Computed values

rhombohedral Au6Cu7 (10-11) surface in R-3m, rhombohedral, 12.6 Å film by r2SCAN+SOC => work function 4.75 eV
orthorhombic ZrMoSi (010) surface in Pnma, orthorhombic, 7.0 Å film by r2SCAN+SOC => work function 3.86 eV
orthorhombic WRuO4 (100) surface in Cmmm, orthorhombic, 13.5 Å film by rev-vdW-DF2 => work function 5.93 eV
tetragonal BaCaPt (100) surface in P4/nmm, tetragonal, 11.8 Å film by PBEsol => work function 2.62 eV
Ag3ZnIn8, film with its surfaces parallel to the (111) planes, about 11 Å thick, with Al for the outermost In by HSE06 => work function 4.16 eV
Sc3NiAl3Si2 in P-62m, (10-10) surface, 11.3 Å film by PBEsol => work function 3.46 eV
orthorhombic Ru3Ir (100) surface in Pmmn, orthorhombic, 4.3 Å film by r2SCAN => work function 5.08 eV
tetragonal chromium monosilicide (110) surface in P4/nmm, tetragonal, 10.6 Å film by HSE06 => work function 4.71 eV; vs experiment: CrSi (P213): work function = 3.47 eV (298 K)
tetragonal CoPt3 (100) surface in I4/mmm, tetragonal, 7.6 Å film by HSE06 => work function 5.12 eV
hexagonal CaPt6B2 (10-11) surface in P6/mmm, hexagonal, 14.4 Å film by SG4 => work function 4.92 eV
W5Mo3 in R32, (10-10) surface, 8.2 Å film by HISS => work function 4.51 eV
HfNb2N in P4/nmm, (100) surface, 9.7 Å film by r2SCAN+SOC => work function 3.52 eV
Hf2ZrN in Pnna, (100) surface, 11.1 Å film by HSE06 => work function 3.16 eV
monoclinic Fe2CoPt3 (001) surface in P2/m, monoclinic, 13.0 Å film by r2SCAN+rVV10 => work function 5.06 eV
SrCu, (11-20) film, about 8 Å thick by HSE06 (remark: doubtful: this k-mesh is coarse for a metal) => work function 2.71 eV
Hf2SSe3, antimony-on-selenium substitution (SbSe) (site 1 of 3) in a sheet, 1 in 18 by rev-vdW-DF2 => work function 5.84 eV